the reaction O2* → 2 O* on Rh(111) precovered with 6.0 CO per nm², 1.01 nm² cell by rev-vdW-DF2 (remark: not checked against measurements) => reaction energy with each species adsorbed separately -2.31 eV
SiGe [F-43m], knocked-on germanium atom, bonded to 4 Si, 144-atom cell at 0 K, kicked along [0.17 -1 0.01], 48° from pointing at a bonded neighbour, on a line that passes 1.6 Å from the Si atom 4.3 Å ahead by r²SCAN molecular dynamics => highest kinetic energy reached by any atom except the primary knock-on atom after a recoil of 18.8 eV 2.3 eV, highest kinetic energy reached by any atom except the primary knock-on atom after a recoil of 20.6 eV 3.4 eV
tetragonal (P42/nmc) HfO₂:Sm with Sm at a cation-site fraction of 6.25% and compensating V_O at an O-site fraction of 1.56%, stress-free, one quasi-random Hf30Sm2O63 cell by r²SCAN+rVV10 (remark: the tetragonal cell is distorted, and is tetragonal only on average) => average Bader charge of Sm 2.22 e, average Bader charge of Hf 2.74 e, average Bader charge of O -1.37 e
F⁻-induced Si–C bond rupture in Si(CH₂SiH₃)(OH)₂-CH₂SiH₃ (a molecular model of SiC or SiCO) in aqueous media, 3 further explicit waters, etchant at 1 mol/L, associative path by r²SCAN-D4/SMD//B3LYP-D4 (remark: this method missed its lab check) => activation free energy at 25 °C (largest rise from the reactants or any earlier minimum) 134.3 kJ mol⁻¹, log10 of the Eyring rate constant per bond (s⁻¹) at 25 °C and 1 M etchant -10.7
V_O near the m-HfO₂(001)/a-SiO₂ interface, 5.9 Å into the monoclinic HfO2 from interface 1, total charge +2, reaction: H in the O vacancy + H on a nearby anion → the vacancy + H2 by r²SCAN (remark: one path at one site in one model; the reactants have a lower arrangement; not checked against measurements) => forward activation energy 0.82 eV, ΔE_rxn 0.73 eV
neutral Sr atom interacting with a neutral Sb atom in vacuum, lowest electronic state found, relative to the separate atoms by scalar-relativistic Hartree-Fock (remark: not checked against measurements) => interaction energy at a separation of 1.3 Å 82.05 eV, interaction energy at a separation of 1.4 Å 57.75 eV, interaction energy at a separation of 1.5 Å 40.84 eV, interaction energy at a separation of 1.6 Å 29.09 eV, interaction energy at a separation of 1.8 Å 15.22 eV, interaction energy at a separation of 2 Å 8.294 eV
monoclinic Hf₀.₅Zr₀.₅O₂, space group P21/c, doped with ytterbium (12.5% of cation sites) and containing 3.12% compensating oxygen vacancies, stress-free, one quasi-random Hf14Zr14Yb4O62 cell by GGA-PBEsol (remark: not checked against measurements) => average high-frequency dielectric constant ε_∞ 4.94
bare TiSi₂(001) in the C54 phase, inhibitor layer of acetic acid (bound by AcOH → C2H3O2* + H*), 1.57 nm² cell by r²SCAN+rVV10 (remark: this method missed its lab check on layers' densities and losses; the slab has a lower form) => ΔE_rxn per added molecule, 0 → 0.6 nm⁻² -2.67 eV, ΔE_rxn per added molecule, 0.6 → 1.3 nm⁻² -2.64 eV, ΔE_rxn per added molecule, 1.3 → 1.9 nm⁻² -2.36 eV, ΔE_rxn per added molecule, 1.9 → 2.6 nm⁻² -1.99 eV, ΔE_rxn per added molecule, 2.6 → 3.2 nm⁻² -2.36 eV, ΔE_rxn per added molecule, 3.2 → 3.8 nm⁻² -1.10 eV